Calculated properties

r2SCAN run on GdBiV2O8 (space group I-4m2) finished: nearest-neighbour V–O distance = 1.71 angstrom, nearest-neighbour Gd–O distance = 2.36 angstrom, nearest-neighbour Bi–O distance = 2.38 angstrom